DFT results

Formula  Case  Theory  Remark  ¹⁷O NMR quadrupolar coupling parameter C_Q [MHz]
amorphous In-Zn-O with In:Zn = 2:1  O atom (bonded to 1 In and 3 Zn at 1.97 to 2.11 Å), defect-free, quenched sample 4  HSE06 on r2SCAN geometries  such values missed their lab check; a learned potential made the glass  2.26
amorphous In-Ga-Zn-O (In:Ga:Zn = 1:3:6)  O atom (bonded to 1 In, 1 Ga and 2 Zn; 2.36 Å from the defect) at interstitial H (charge -1; as H on metal; nearest metals Zn at 1.6 Å, Zn at 1.9 Å, Zn at 2.7 Å, Ga at 2.9 Å and Zn at 3.3 Å)  HSE06 on r2SCAN geometries  such values missed their lab check; a learned potential made the glass; usually not the lowest form at this charge; includes a lasting rearrangement of the glass  4.16
amorphous Ga-Zn oxide (Ga:Zn = 2:1)  O atom (bonded to 2 Ga and 1 Zn; 2.92 Å from the defect) at interstitial H (charge -1; as H on metal; nearest metals Ga at 1.6 Å, Zn at 1.9 Å, Ga at 3.0 Å, Ga at 3.3 Å and Ga at 3.6 Å)  HSE06 on r2SCAN geometries  such values missed their lab check; a learned potential made the glass; usually not the lowest form at this charge; includes a lasting rearrangement of the glass  5.54
amorphous InGaZnO4 with a low mass density of 5.24 g cm⁻³  O atom (bonded to 1 In, 1 Ga and 2 Zn; to 2 In, 1 Ga and 1 Zn without the defect; 3.13 Å from the defect) at an O vacancy (charge +2; the missing O was bonded to 1 In, 1 Ga and 1 Zn; nearest metals Zn at 1.8 Å, In at 2.3 Å, Ga at 2.5 Å, Ga at 3.5 Å and In at 4.0 Å)  LAK on r2SCAN geometries  such values missed their lab check; a learned potential made the glass; includes a lasting rearrangement of the glass  -2.56